Calculated properties

Crystal & Symmetry & System & Functional & Remark & Result \\
\hline
Ti2Nb3Ta2C7 & No. 8 & point defect V_C^× (site 3 of 7), 42-atom cell & MS-B86bl & - & density of states within about 0.4 eV of the Fermi energy 0.319 states/eV per atom \\
In7GaAs5Sb3 & No. 6 & - & DFT (r2SCAN) & - & a-axis length 6.212 angstrom; b-axis lattice constant 4.396 angstrom; c-axis lattice parameter 17.64 angstrom \\
Co2AlGe2 & No. 164 & - & DFT (LDA) & - & density of states within about 0.2 eV of the Fermi energy 0.363 states/eV per atom \\
MgIn2Bi & No. 123 & point defect V_Bi^×, 32-atom cell, from the pure elements & hybrid DFT (HSE06) & doubtful: it includes the strain energy of another functional's geometry & defect formation enthalpy ΔHf 1.08 eV \\
BiSbSeTe2 & No. 8 & point defect Sn_Bi (next to 3 Se and 3 Te), 1 in 6 & vdW-DF & doubtful & net spin magnetization integrated over the cell 0.403 μ_B; largest on-site spin moment 0.058 μ_B \\
tetragonal scheelite BiVO4 & - & point defect Ni_V, 1 in 4 & hybrid DFT (HSE06) & doubtful: the cells may differ in a second way, such as a distortion that only some of them made, so their differences needn't come from the stated change & theoretical largest eigenvalue gap in the neighborhood of the Fermi level 0.738 eV; theoretical occupied-unoccupied gap 0.000 eV \\
(10-10) Hf3PdNi2Al3 surface & No. 189 & 6.0 Å film & PET-OMat-S (machine-learned potential) & - & surface energy per unit area 2.04 J/m² \\
(001) ScTiSi surface & No. 129 & 7.2 Å film & PET-OMat-S (machine-learned potential) & - & surface energy per unit area 0.82 J/m² \\
Ti3InAl2 & P4/mmm & - & DFT-PBEsol & without LO-TO splitting & highest Γ-point phonon frequency 318 cm^-1 \\
Au2Ag & No. 141 & point defect V_Au^× (next to 6 Ag and 6 Au), 24-atom cell & optB88-vdW & - & density of states within about 0.4 eV of the Fermi energy 0.319 states/eV per atom \\
Ta2NbIr & No. 131 & point defect V_Ta^×, 32-atom cell & OFR2 & - & density of states within about 0.4 eV of the Fermi energy 0.670 states/eV per atom \\
Li2RhAl & No. 216 & - & LAK & - & theoretical energy band gap 0.00 eV \\
K3H2F & Immm & (100) surface, 3.9 Å film & r²SCAN+rVV10 & - & ionization energy 3.78 eV \\
Mn2TiSe4 & Cm & (010) surface, 5.2 Å film & DFT (r2SCAN) & - & theoretical energy band gap 0.28 eV \\
YbZn11 & I41/amd & - & MS1 & - & density of states within about 0.4 eV of the Fermi energy 0.182 states/eV per atom \\
(11-20) Ti3Cu4Al2 surface & No. 164 & 6.4 Å film & DFT-PBEsol & - & workfunction 4.40 eV \\
Fr4TiSe4 & No. 121 & point defect V_Ti^×, 36-atom cell & M06-SX & - & net spin magnetization integrated over the cell 4 μ_B; largest on-site spin moment 0.613 μ_B \\
LaCoGe2 & - & (001) slab, about 8 Å thick, with Cu for the outermost Co & DFT-PBEsol & - & density of states within about 0.2 eV of the Fermi energy 0.589 states/eV per atom \\
SrCa5Pt3Li3 & Cm & - & r²SCAN-L & - & density of states within about 0.4 eV of the Fermi energy 0.554 states/eV per atom \\
2H-CuAlO2 & - & point defect Ag_Cu, 1 in 8 & DFT (r2SCAN) & - & a-axis length 2.847 angstrom; c-axis lattice parameter 11.43 angstrom; mean distance between the dopant and its 2 nearest neighbours 2.020 angstrom; volume change per atom 1.350 % \\
In6TeS2Se3 & No. 8 & two-dimensional structure, 1 layer & r²SCAN+D3(BJ) & - & cleavage energy Ecl 0.25 J/m² \\
SrAuAg & Pnma & (110) surface, 6.0 Å film & r²SCAN+SOC & doubtful: it includes the strain energy of another functional's geometry & surface energy per unit area 0.85 J/m² \\
Ba9Ga4 & I4/m & (101) surface, 10.4 Å film & hybrid DFT (HSE06) & - & workfunction 2.25 eV \\
SnSb2Te4 & No. 166 & point defect Cu_Sn, 1 in 4 & r²SCAN+rVV10 & - & a-axis length 4.290 angstrom; c-axis lattice parameter 41.31 angstrom; mean distance between the dopant and its 6 nearest neighbours 2.945 angstrom; volume change per atom -3.721 % \\
(110) Zr2ZnIn surface & No. 123 & 4.3 Å film & DFT (r2SCAN) & - & mean NN distance 2.826 angstrom; separation of the film's two opposite outermost atomic planes 2.394 angstrom; shortest interatomic distance 2.669 angstrom \\
TaCuAl2 & No. 123 & point defect Cu_Al^×, 32-atom cell & DFT (r2SCAN) & - & density of states within about 0.4 eV of the Fermi energy 0.292 states/eV per atom \\
(100) WRuNi2 surface & No. 139 & 3.6 Å film & DFT (r2SCAN) & - & density of states within about 0.2 eV of the Fermi energy 0.820 states/eV per atom \\
(11-20) HfTi2MoN4 surface & No. 164 & 4.4 Å film & HISS & - & theoretical energy band gap 0.00 eV \\
Co5Cu2 & No. 71 & - & AM05 & - & density of states within about 0.2 eV of the Fermi energy 1.111 states/eV per atom; spin polarization near EF -70.60 %; largest on-site spin moment 1.591 μ_B \\
PbC4O4 & No. 141 & - & DFT-PBEsol & - & theoretical largest eigenvalue gap in the neighborhood of the Fermi level 2.882 eV; theoretical occupied-unoccupied gap 2.882 eV \\
Ba3ZnNi2O6 & C2 & - & DFT-PBEsol & - & Voigt–Reuss–Hill shear modulus 32.41 GPa; polycrystalline Young's modulus (Hill) 87.24 GPa; highest zone-center phonon frequency of the computed cell 601.3 cm^-1; largest on-site spin moment 1.358 μ_B; E_mix (ref. BaZnO2 and BaNiO2, both P3121) 18.62 meV per atom; νH 0.346 \\
In7AlP4As4 & No. 6 & point defect V_In^× (site 5 of 7), 32-atom cell & r²SCAN+D3(BJ)-ATM & doubtful: a missing or small moment may come from starting with too little spin, or none & theoretical occupied-unoccupied gap 0.000 eV \\